Within DD-PBE0 on HSE06 geometries, Tc on Ti's site in rutile TiO2 (P42/mnm) (charge -1, spin 1, about D2h symmetry, nucleus: O with 3 Ti at 1.93 to 1.99 Å, 5.39 Å from the atom with the most spin, mean of 4 alike) is found to have a ¹⁷O isotropic hyperfine coupling constant of -0.24 MHz, a ¹⁷O dipolar hyperfine coupling T (A∥ = a_iso + 2T) of -0.18 MHz and a Voronoi atomic spin population ρ of 0.002 electrons. diamond(111), with one H on each top C atom, after adsorbing 4.6 H per nm² (surface unit cell of 0.88 nm²) was studied in r²SCAN+rVV10 (remark: a rebuilt layer, which a real surface needn't reach; this method missed its lab check on level shifts), where its highest occupied energy level in the top half of the slab with respect to vacuum equals -3.86 eV and its E_CBM − E_vac for the slab's top half equals -0.85 eV. the O-site Cl dopant in a-InGaZnO4 (270 K/ps quench) (on a fourfold-coordinated O site with Ga (1.90, 2.04 Å) and In (2.12, 2.30 Å) neighbors in the defect-free host) was studied in DD-PBE0 (remark: a learned potential made the glass; not checked against measurements; one site in one model; includes a lasting rearrangement of the glass), where its Fermi level, counted upwards from the conduction band minimum, at which the ion takes two electrons and parts into a neutral O vacancy and a distant ion (charge +1) equals -0.06 eV. Within DD-r²SCAN, Sn on Si's site next to interstitial Na in α-quartz SiO2 (P3221) (in its lowest form at each charge) (remark: the supercell may bias an open shell's anisotropy; depends on the cell's size; not checked against measurements) is found to have a lowest principal elastic dipole moment at charge 0 (positive sign: defect expands the lattice) of 2.3 eV, a middle principal value of the elastic dipole tensor Pij at q = 0 (positive = expands the crystal) of 5.0 eV and an elastic dipole tensor, max. principal value (q = 0, > 0 for expansion) of 22.0 eV.